Task: estimate the MACE-MPA-0 (machine-learned potential) result for CaNO2Ta (I4/mcm) (remark: without LO-TO splitting).
Answer: highest zone-center phonon frequency 916 cm⁻¹

Q: What does PBEsol give for BaCuLa2 (P-3m1)?
A: The density of states within about 0.4 eV of the Fermi level is 1.690 states/eV per atom, the elastic constant C11 is 9.35 GPa, the elastic constant C12 is 23.69 GPa, the elastic constant C13 is 17.21 GPa, the elastic constant C33 is 27.92 GPa and the elastic constant C44 is 7.30 GPa.

Q: What does PBEsol give for the (11-20) GaSe2Y surface (R-3m) (8.1 Å film)?
A: The ionization potential is 4.0 eV.

Q: What does HISS give for the (100) As2CaCo4 surface (P4_2/mnm) (14.4 Å film) (remark: doubtful: the cells may be in different spin or electronic states, so their differences needn't come from the stated change)?
A: The largest spin moment on one atom is 2.031 μB.

Q: What does SevenNet-l3i5 (machine-learned potential) give for HgMgS3SeZn2 (Cm)?
A: The volume is 23 Å³ per atom.

Q: What does MACE-MPA-0 (machine-learned potential) give for a v_{Se}^0 center in Ni2Se3 (R-3c) (30-atom cell, Ni-rich)?
A: The formation energy is 0.5 eV.

Task: estimate the optB88-vdW result for CMg2OSc6 (Fm-3m).
Answer: density of states within about 0.4 eV of the Fermi level 0.941 states/eV per atom

Q: What does r2SCAN give for an I_{i}^0 center in I10RuY6 (P-1) (34-atom cell) (remark: doubtful: the cell isn't fully relaxed)?
A: The theoretical widest gap near the Fermi level is 0.929 eV and the theoretical gap between filled and empty levels is 0.160 eV.